First-principles data

Within DFT (PBEsol), Cs<sub>2</sub>InScS<sub>4</sub> (space group No. 164) (on the lattice of Rb2InScS4) is found to have a theoretical direct gap E<sub>g</sub>,dir of 2.045 eV. RbAgTe (space group No. 187) was studied in DFT-LDA, where its Θ<sub>D</sub> (elastic) equals 184.5 K. Within r2SCAN meta-GGA, Ru<sub>5</sub>Si (space group No. 65) is found to have a ΔH<sub>f</sub> of 0.00 eV/atom. Within HSE06 hybrid DFT, BaPtInSn<sub>2</sub> (space group No. 44) is found to have a theoretical bandgap energy of 0.00 eV. CsSbTeO<sub>6</sub> (space group No. 149) was studied in MACE-MPA-0 (machine-learned potential), where its G<sub>Hill</sub> equals 20.90 GPa, its polycrystalline Young's modulus (Hill) equals 54.21 GPa, its second-order elastic constant C<sub>11</sub> equals 138.8 GPa, its second-order elastic constant C<sub>12</sub> equals 61.31 GPa, its second-order elastic constant C<sub>13</sub> equals 12.89 GPa and its second-order elastic constant C<sub>33</sub> equals 41.16 GPa. Within DFT (PBEsol), Mg<sub>3</sub>Te<sub>2</sub>S (space group No. 9) (-0.75% biaxial strain in the (001) plane) is found to have a lowest ω<sub>opt</sub>(Γ) (< 0 if imaginary) of 40.30 1/cm, a mean high-frequency relative permittivity of 5.309 and a mean long-wavelength refractive index of 2.304. AlAsSiO (space group No. 129) was studied in HSE06 hybrid DFT, where its ΔH<sub>f</sub> equals -0.95 eV/atom. Within r2SCAN meta-GGA, Ca<sub>3</sub>PbGa<sub>4</sub>O<sub>10</sub> (space group No. 1) is found to have a polycrystalline transverse sound velocity of 3.280 km/s and a Θ<sub>D</sub> (elastic) of 470.8 K. In<sub>2</sub>TiF<sub>6</sub> (space group No. 12) was studied in DFT (PBEsol) (remark: doubtful), where its atomic volume equals 17.4 Å³/atom. Within HSE06 hybrid DFT, Cd<sub>2</sub>ScBiO<sub>6</sub> (space group No. 146) is found to have an atomic volume of 12.9 Å³/atom. Within rev-vdW-DF2, In<sub>4</sub>Ga<sub>3</sub>AlAs<sub>8</sub> (space group No. 115) (remark: doubtful: it includes the strain energy of another functional's geometry) is found to have a ΔH<sub>f</sub> of -0.25 eV/atom. Within HSE06 hybrid DFT, Cs<sub>2</sub>SiCl<sub>6</sub> (space group No. 225) is found to have a theoretical direct gap E<sub>g</sub>,dir of 4.734 eV. Nb<sub>3</sub>MoS<sub>8</sub> (space group No. 160) (-3% biaxial strain in the (0001) plane) was studied in rVV10, where its lowest ω<sub>opt</sub>(Γ) (< 0 if imaginary) equals 78.80 1/cm. Within TM, PtNO2F6 (space group Cmmm) (at 3 GPa) is found to have a theoretical bandgap energy of 0.00 eV. Sc<sub>2</sub>PdAu (space group No. 123) was studied in r2SCAN meta-GGA, where its D<sub>calc</sub> equals 8.761 g cm⁻³, its mean nearest-neighbour (NN) spacing equals 2.880 Å, its cell length a equals 3.364 Å, its c-axis lattice parameter equals 6.588 Å and its mean bond length between the Au site and its 8 nearest neighbours equals 2.920 Å. ReNb<sub>2</sub>S<sub>2</sub>Se<sub>4</sub> (space group No. 156) was studied in rVV10, where its lowest ω<sub>opt</sub>(Γ) (< 0 if imaginary) equals 23.20 1/cm.